DFT results

r2SCAN ΔSCF gives an O atom (bonded to 1 Si at 1.66 Å, 1 Al at 1.88 Å and 1 Ru at 2.20 Å; bonded to the added Al; 1.6 Å into the amorphous SiO2 from the electrode's outer plane) at Al on Ru's site (in the electrode's outer plane) in a stack of Ru(0001)/a-SiO2/Ru(0001) (+1.1 O/nm²) (remark: atoms' shifts narrowly missed their lab check; one small model of the interface; the shift's zero is unsure by a few tenths of an eV) a core-level O 1s binding-energy shift (relative to the mean line 3 to 5.5 Å from the metal in the amorphous SiO2 without the defect) of -1.46 eV.
HSE06 ΔSCF on r2SCAN geometries predicts that Ca substituting for Zr next to Al substituting for Zr (CaZr–AlZr) in m-ZrO2 (charge -3, atom: O with 1 Al at 1.83 Å, 1 Zr at 2.02 Å and 1 Ca at 2.33 Å, 1.8 Å from the defect) (remark: such values missed their lab check) has a core-level O 1s binding-energy shift (relative to the same site in the perfect crystal) of -1.30 eV and a core-level O 1s binding-energy shift (relative to the mean over O's sites in the perfect crystal) of -1.55 eV.
HSE06 ΔSCF on r2SCAN geometries predicts that an O atom (neighbours Zn at 1.97 Å (which has 4 O), Zn at 2.00 Å (4 O), Zn at 2.03 Å (4 O), Zn at 2.15 Å (4 O); 2.53 Å from the defect) at an O vacancy (charge +2; the missing O was bonded to 4 Zn; nearest metals Zn at 2.2 Å, Zn at 2.4 Å, Zn at 2.5 Å, Zn at 2.8 Å and Zn at 3.5 Å) in non-crystalline In-Zn oxide of metal composition In:Zn = 1:3 (remark: not checked against measurements; a learned potential made the glass; without the cell's charged background, about 0.2 eV higher per unit of positive charge) has a core-level O 1s binding-energy shift (relative to its element's mean in the defect-free film) of 0.63 eV.
all-electron r2SCAN ΔSCF on r2SCAN+rVV10 geometries predicts that an O atom (bonded to H and C) of gaseous 2,2,2-trifluoroethanol (CF3CH2OH) (isolated molecule) has a core-level O 1s binding-energy shift (relative to O bonded to 2 H in gaseous H2O) of -0.02 eV.
PBEsol ΔSCF on HSE06 geometries gives an O atom (bonded to 3 Hf at 2.08 to 2.16 Å; 4.3 Å into the amorphous HfO2 from the SiO2/HfO2 interface nearest the channel's upper face) in a stack of HfO2/SiO2 on Si0.5Ge0.5(001) pseudomorphically strained to Si (remark: atoms' shifts narrowly missed their lab check; one small model of the interface; the alloy is an ordered stand-in; a final state kept from drawing electrons into an empty level; includes this model's interface dipole) a core-level O 1s binding-energy shift (relative to the mean line inside the amorphous SiO2 on the channel's upper face) of -1.63 eV, an initial-state part of the O 1s shift (relative to the mean line inside the amorphous SiO2 on the channel's upper face) of -0.26 eV and a final-state (screening) part of the O 1s shift (relative to the mean line inside the amorphous SiO2 on the channel's upper face) of -1.37 eV.
HSE06 ΔSCF gives an O atom (bonded to 1 Si at 1.60 Å and 1 Hf at 1.93 Å with an angle of 130°; 2.8 Å from the defect's centre; 2.4 Å into the amorphous SiO2 from the SiO2/HfO2 interface nearest the channel's lower face) at interstitial H (charge -1; 2.0 Å into the amorphous SiO2 from the Si0.75Ge0.25/SiO2 interface at the channel's lower face) in a stack of HfO2/SiO2 on Si0.75Ge0.25(001) pseudomorphically strained to Si (remark: atoms' shifts narrowly missed their lab check; one small model of the interface; the alloy is an ordered stand-in; atoms move off their sites) a core-level O 1s binding-energy shift (relative to the same atom without the defect) of -0.40 eV.
HSE06 ΔSCF on r2SCAN geometries predicts that F substituting for O next to Al substituting for Ti (FO–AlTi) in antiferrodistortive TiSrO3 (charge 0, on the O site with 2 Ti at 1.96 Å and 4 Sr at 2.76 Å, atom: O with 1 Al at 1.91 Å, 1 Ti at 1.92 Å and 4 Sr at 2.72 to 2.82 Å, 1.9 Å from the defect) (remark: such values missed their lab check) has a core-level O 1s binding-energy shift (relative to the same site in the perfect crystal) of 0.02 eV and a core-level O 1s binding-energy shift (relative to the mean over O's sites in the perfect crystal) of 0.02 eV.
r2SCAN ΔSCF on HSE06 geometries gives an O atom (bonded to 2 Al at 1.74 to 2.12 Å and 1 Hf at 1.99 Å; 0.5 Å into the amorphous Al2O3 from the interface) in a stack of amorphous HfO2 on an amorphous Al2O3 substrate (remark: atoms' shifts narrowly missed their lab check; one small model of the interface) a core-level O 1s binding-energy shift (relative to the mean line inside the amorphous Al2O3) of 0.08 eV.
RPBE ΔSCF on r2SCAN+rVV10 geometries predicts that an O atom (bonded to H, and to 3 Co of the surface) of intact adsorbed OH on adsorbate-free Co (0001) facet (surface coverage 1.19 nm⁻²) (remark: not checked against measurements) has a core-level O 1s binding-energy shift (relative to O bonded to 2 H in gaseous H2O, after adding the adsorbate-free surface's work function) of -3.45 eV.
HSE06 ΔSCF on r2SCAN+rVV10 geometries predicts that a surface O atom (bonded to 3 La, and to Si of the adsorbate; 0.1 Å below the adsorbate-free surface's top heavy atom) beside reacted SiMe3Cl (split into C3H9Si (on O) and Cl (on La)) on hydroxyl-terminated hexagonal La2O3(0001) with a surface OH density of 10.0 nm⁻² (surface coverage 0.83 nm⁻²) (remark: its lab check passed, but had no case like this; one of several forms of this termination; the surface is metastable, as it has a lower form; the substrate's O line converged slowly; other products may be lower; a little less sure, as it converged slowly) has a core-level O 1s binding-energy shift (relative to the substrate's own line) of 1.72 eV.
r2SCAN ΔSCF predicts that an O atom (neighbours Ga at 1.84 Å (which has 4 O), Ga at 1.89 Å (4 O), Zn at 2.01 Å (5 O)) in amorphous In-Ga-Zn-O (In:Ga:Zn = 1:3:6) (melt-quench model no. 5, without defects) (remark: not checked against measurements; a learned potential made the glass) has a core-level O 1s binding-energy shift (relative to its element's mean in the defect-free film) of 0.33 eV.
HSE06 ΔSCF gives an O atom (bonded to 2 Al at 1.78 to 1.94 Å, 1 Zn at 1.99 Å and 1 Ga at 2.29 Å; 0.5 Å into the amorphous Al2O3 from the interface) in a stack of amorphous Al2O3 on an amorphous InGa3Zn2O8 substrate (remark: atoms' shifts narrowly missed their lab check; one small model of the interface) a core-level O 1s binding-energy shift (relative to the mean line inside the amorphous Al2O3) of 0.12 eV.
PBEsol ΔSCF on HSE06 geometries gives an O atom (bonded to 3 Si at 1.78 to 1.82 Å; 4.5 Å from the defect's centre; 5.6 Å into the amorphous SiO2 from the interface) at an O vacancy (charge +2; 4.3 Å into the amorphous SiO2 from the interface) in a stack of SiO2 on GaN(1-100) (remark: atoms' shifts narrowly missed their lab check; one small model of the interface; not converged with the cell's size) a core-level O 1s binding-energy shift (relative to the mean line inside the amorphous SiO2 without the defect) of 2.75 eV and an initial-state part of the O 1s shift (relative to the mean line inside the amorphous SiO2 without the defect) of 3.35 eV.
PBEsol ΔSCF on r2SCAN+rVV10 geometries predicts that an O atom (in O3; bonded to 2 O) of reacted O3 (turned into CH3O3 (with CH3 from the slab, on Si)) on OSiMe3- and OH-terminated amorphous SiO2 (2.1 and 2.1 per nm², respectively) (surface coverage 0.69 nm⁻²) (remark: not checked against measurements; one small patch, and a learned potential made the glass; the surface is metastable, as it has a lower form; other products may be lower; less sure, as electrons probably drifted into a level that the hole pulls down) has a core-level O 1s binding-energy shift (relative to O bonded to 2 O in gaseous O3) of -7.64 eV.
PBEsol ΔSCF on r2SCAN geometries predicts that Mo substituting for In next to Al substituting for In (MoIn–AlIn) in cubic In2O3 (charge +3, on the In site with 6 O at 2.18 Å and the In site with 6 O at 2.13 to 2.23 Å, atom: O with 1 Mo at 1.82 Å and 2 In at 2.36 to 2.39 Å, 1.8 Å from the defect) (remark: such values missed their lab check) has a core-level O 1s binding-energy shift (relative to the perfect crystal) of 1.68 eV.
RPBE ΔSCF on r2SCAN+rVV10 geometries gives an O atom (bonded to P, and to Cu of the surface) of intact adsorbed POCl3 on adsorbate-free Cu (111) facet (surface coverage 1.14 nm⁻²) (remark: not checked against measurements; at best metastable, as a reacted form is lower) a core-level O 1s binding-energy shift (relative to O bonded to P in gaseous POCl3, after adding the adsorbate-free surface's work function) of -1.39 eV.
r2SCAN ΔSCF gives an O atom (of a hydroxyl; neighbours Zn at 1.96 Å (which has 4 O), Zn at 2.06 Å (4 O), In at 2.22 Å (6 O); H at 0.984 Å; 0.98 Å from the defect) at interstitial H (charge +1; as a hydroxyl; nearest metals Zn at 2.4 Å, Zn at 2.4 Å, In at 2.7 Å, In at 2.9 Å and Ga at 3.0 Å) in amorphous In-Ga-Zn-O (In:Ga:Zn = 3:1:1) (remark: a learned potential made the glass; without the cell's charged background, about 0.2 eV higher per unit of positive charge) a core-level O 1s binding-energy shift (relative to its element's mean in the defect-free film) of 1.54 eV.
r2SCAN ΔSCF on HSE06 geometries gives an O atom (bonded to 2 Si at 1.69 to 1.71 Å and 1 Hf at 2.40 Å; 3.3 Å from the defect's centre; 1.5 Å into the amorphous SiO2 from the interface) at interstitial O (charge -2; 1.4 Å into the amorphous SiO2 from the interface) in a stack of amorphous HfO2 on amorphous SiO2 (remark: atoms' shifts narrowly missed their lab check; one small model of the interface; includes a wider rearrangement of the stack; includes this model's interface dipole) a core-level O 1s binding-energy shift (relative to the mean line inside the amorphous HfO2 without the defect) of 1.82 eV.
r2SCAN ΔSCF predicts that an O atom (of a hydroxyl; neighbours Ga at 1.86 Å (which has 4 O), Zn at 2.16 Å (4 O), Zn at 2.20 Å (4 O); H at 1.046 Å; 1.05 Å from the defect) at interstitial H (charge -1; as a hydroxyl; nearest metals Ga at 2.3 Å, Zn at 2.4 Å, Zn at 2.6 Å, Zn at 2.7 Å and Zn at 2.9 Å) in non-crystalline Ga-Zn oxide of metal composition Ga:Zn = 1:1 (remark: a learned potential made the glass; metals trap two of the electrons; without the cell's charged background, about 0.2 eV higher per unit of positive charge) has a core-level O 1s binding-energy shift (relative to its element's mean in the defect-free film) of 1.06 eV.
HSE06 ΔSCF on r2SCAN+rVV10 geometries gives a surface O atom (bonded to 2 Al, and to Ru of the adsorbate; accepting an H bond from O; 0.1 Å below the adsorbate-free surface's top heavy atom) beside the adsorbed product of the step O-H* + RuCp2 → O-Ru(C5H5)* + CpH on hydroxylated α-Al2O3 (0001) facet with bridge-bonded OH at a surface concentration of 15.3/nm² (surface coverage 0.73 nm⁻²) (remark: its lab check passed, but had no case like this; the product may have lower forms) a core-level O 1s binding-energy shift (relative to the substrate's own line) of -1.14 eV.
HSE06 ΔSCF on r2SCAN geometries gives an O atom (neighbours Ga at 1.82 Å (which has 5 O), In at 2.19 Å (5 O), In at 2.23 Å (6 O), In at 2.58 Å (7 O); 2.36 Å from the defect) at an O vacancy with one H 2.4 Å away (charge -1; as H on metal; the missing O was bonded to 1 In and 2 Ga; the metals nearest to the vacant site are Ga at 1.3 Å, In at 1.9 Å, Ga at 2.2 Å, Ga at 3.6 Å and In at 3.6 Å) in non-crystalline In-Ga oxide of metal composition In:Ga = 1:1 (remark: not checked against measurements; a learned potential made the glass; metals trap two of the electrons, and in HSE06 such forms are almost never as stable as charge +1; without the cell's charged background, about 0.2 eV higher per unit of positive charge) a core-level O 1s binding-energy shift (relative to its element's mean in the defect-free film) of -0.75 eV.
PBEsol ΔSCF on HSE06 geometries gives an O atom (bonded to 1 Si at 1.64 Å and 2 Zr at 2.13 to 2.23 Å; 4.9 Å from the defect's centre; 0.1 Å into the amorphous ZrO2 from the interface) at an O vacancy (charge +1; spin moment 1 μB; 2.8 Å into the amorphous ZrO2 from the interface) in a stack of amorphous ZrO2 on an amorphous SiO2 substrate (remark: atoms' shifts narrowly missed their lab check; one small model of the interface; the mean of any spin-split line; includes a wider rearrangement of the stack; atoms move off their sites) a core-level O 1s binding-energy shift (relative to the mean line inside the amorphous ZrO2 without the defect) of 0.96 eV.
r2SCAN ΔSCF predicts that an O atom (neighbours In at 2.09 Å (which has 6 O), In at 2.19 Å (6 O), In at 2.25 Å (5 O); 2.56 Å from the defect) at interstitial H (charge -1; as H on metal; nearest metals In at 1.8 Å, In at 1.9 Å, Zn at 2.6 Å, In at 3.2 Å and Zn at 3.5 Å) in non-crystalline In-Zn oxide of metal composition In:Zn = 2:1 (remark: not checked against measurements; a learned potential made the glass; usually not the lowest form at this charge; without the cell's charged background, about 0.2 eV higher per unit of positive charge) has a core-level O 1s binding-energy shift (relative to its element's mean in the defect-free film) of -1.02 eV.
PBEsol ΔSCF on r2SCAN+rVV10 geometries predicts that an O atom (bonded to Ru, and to Ga of the surface; one of 2 alike) of intact adsorbed RuO4 on bare, unpassivated (110) GaAs (surface coverage 0.74 nm⁻²) (remark: not checked against measurements; partly dissociated, with a bond stretched by over 18%; a bond of the surface opens) has a core-level O 1s binding-energy shift (relative to O bonded to Ru in gaseous RuO4) of -4.85 eV.